r²SCAN predicts that Cu2CdSiS3Se (Cm) has an average volume per atom of 19.9 Å3/atom.
OFR2 predicts that CoPt$_{5}$ (P4/mmm, no. 123) has an average volume per atom of 14.4 Å3/atom.